Simulation summary

## MnFe2Ni3 (P2/m), (001) surface, 6.1 Å film
PET-OMat-S (machine-learned potential) results
surface energy: 2.12 J/m2

## lithium fluoride (110) surface, 4.3 Å film
r²SCAN results
surface energy: 0.99 J/m2
experiment: LiF (Fm-3m): surface energy 0.34 J/m² (single crystal)

## ZnCdSe2 (11-20) surface (P3m1), 6.2 Å film
PBEsol results
surface energy: 0.32 J/m2

## NiPtCoMn (110) surface (Pmm2), 8.5 Å film
PBEsol results
surface energy: 2.07 J/m2

## Heusler Pd2LiGe (110) surface (Fm-3m), 6.4 Å film
WC results
remark: doubtful: it includes the strain energy of another functional's geometry
surface energy: 1.01 J/m2

## In2BPSb2 (11-20) surface (P3m1), 8.4 Å film
PET-OMat-S (machine-learned potential) results
surface energy: 0.29 J/m2

## NbTa2CN2 (010) surface (Amm2), 4.6 Å film
PET-MAD-S 1.6 (machine-learned potential) results
surface energy: 3.22 J/m2

## rutile VO2 (P42/mnm), (100) surface, 11.5 Å film
PBE results
surface energy: 0.45 J/m2

## MoW (001) surface (Imma), 9.0 Å film
PBEsol results
remark: doubtful: it includes the strain energy of another functional's geometry
surface energy: 3.41 J/m2

## NiRuSi4 (101) surface (P4/mmm), 6.4 Å film
r²SCAN results
remark: doubtful: it includes the strain energy of another functional's geometry
surface energy: 1.20 J/m2

## BAlP2 (11-20) surface (R3m), 8.8 Å film
PBE results
remark: doubtful: it includes the strain energy of another functional's geometry
surface energy: 0.68 J/m2

## Cu2LaGe2 (100) surface (I4/mmm), 8.5 Å film
PBE results
surface energy: 1.28 J/m2

## ruthenium metal (11-20) surface, 5.4 Å film
SevenNet-l3i5 (machine-learned potential) results
surface energy: 3.56 J/m2

## FeMn (110) surface (Pm-3m), 11.6 Å film
MEAM (force field) results
surface energy: 1.85 J/m2

## GaPdLi2 (110) surface (F-43m), 10.6 Å film
LDA results
remark: doubtful: it includes the strain energy of another functional's geometry
surface energy: 1.07 J/m2

## Al4Ni3 (001) surface (C2/m), 13.5 Å film
EAM (force field) results
surface energy: 1.64 J/m2

## RuNi (P4/mmm), (110) surface, 10.9 Å film
PBEsol results
surface energy: 2.93 J/m2

## palladium (110) surface, 12.5 Å film
MEAM (force field) results
surface energy: 1.73 J/m2
experiment: Pd (fcc, Fm-3m): mean surface energy 2.1 J/m²

## orthorhombic nickel monosilicide (100) surface (Pnma), 5.1 Å film
PBE results
remark: doubtful: it includes the strain energy of another functional's geometry
surface energy: 2.10 J/m2

## monoclinic gallium(III) oxide (100) surface, 6.0 Å film
MACE-MPA-0+D3(BJ) (machine-learned potential) results
surface energy: 0.67 J/m2

## Ga3Ti (111) surface (Pm-3m), 6.8 Å film
r²SCAN+SOC results
remark: doubtful: it includes the strain energy of another functional's geometry
surface energy: 0.68 J/m2

## molybdenum phosphide (11-20) surface (P-6m2), 9.6 Å film
PBE results
remark: doubtful: it includes the strain energy of another functional's geometry
surface energy: 2.48 J/m2

## NiCoGeSi (100) surface (P2_1), 13.7 Å film
PBE results
surface energy: 0.84 J/m2

## delta-titanium dihydride (111) surface, 17.9 Å film
optB88-vdW results
remark: doubtful: it includes the strain energy of another functional's geometry
surface energy: 1.49 J/m2